DFT results

Ti3AuZn2 (P4/mmm, no. 123) by r²SCAN => real part ε1 of the complex permittivity for 633 nm light -0.46, ε2 at 633 nm 17
La3AuGa2 (P4/mmm, no. 123) by r²SCAN => bulk modulus K 59 GPa
Rh2TiIn (I4/mmm, no. 139) by r²SCAN => V/N 15.5 Å^3/atom
Ca12Pd6Bi (Im-3, no. 204) by r²SCAN => number of interstitial electrons per formula unit 0.65
Pt8Cu2Ga (C2/m, no. 12) by r²SCAN => interband ε2 at 0.5 eV 120, interband ε2 at 0.75 eV 79, interband ε2 at 1 eV 62, interband ε2 at 1.25 eV 52, interband ε2 at 1.5 eV 47, interband ε2 at 2 eV 29
Eu3Si2As4 (P21/c, no. 14) by r2SCAN+rVV10 => first-neighbor distance r(Si–As) 2.34 Å, first-neighbor distance r(Eu–As) 3.01 Å
Ag2GeTe3 (Imm2, no. 44) by r2SCAN+rVV10 => 44 component of the elastic stiffness tensor in Voigt notation 19.3 GPa, 55 component of the elastic stiffness tensor in Voigt notation 18.9 GPa, 66 component of the elastic stiffness tensor in Voigt notation 7.2 GPa
CsSrTiI6 (P1, no. 1) by r2SCAN+U+rVV10 => mh* (14° from a*) 2.4 mₑ, effective mass of holes at 13° to the c-axis 4.8 mₑ, mh* (5° from b*) 18 mₑ